CaZnSi [P6_3/mmc, hexagonal] by r²SCAN → volume 21.0 Å³/atom
Mn2Fe3VO8 [C2/m] by r²SCAN+U → density 4.94 g/cm³, energy above competing phases 30 meV/atom
Lu7P3S6 [P-31m] by r²SCAN → shear modulus 49 GPa, Young's modulus 117 GPa
Si [P4_2/mnm, tetragonal] by HSE06 → calculated least direct gap 2.14 eV; vs experiment: Si (Fd-3m): smallest direct gap 3.5 eV (single crystal, approximate)
MgCrF6 [R-3, rhombohedral] by PBE → energy of formation -2.87 eV/atom
Cu2ZrCl6 [C2/m, monoclinic] by r²SCAN → volume 25.2 Å³/atom
RaMnO2 [C2/c] by r²SCAN+U → net moment 0.00 μB/atom
CeMnAsO [P4/nmm, tetragonal] by r²SCAN → energy of formation -2.15 eV/atom
Nb4WSi3 [I4/mcm, tetragonal] by r²SCAN → net moment 0.00 μB/atom
BeTiN2 [P3m1, trigonal] by r²SCANh → calculated least direct gap 2.84 eV, density 4.01 g/cm³
MnPdSb [P4/nmm, tetragonal] by r²SCAN → density 8.31 g/cm³, cohesive energy 3.69 eV/atom, states at Fermi level 0.322 per eV per atom
CaPtF4 [I4/mcm, tetragonal] by r²SCAN → net moment 0.00 μB/atom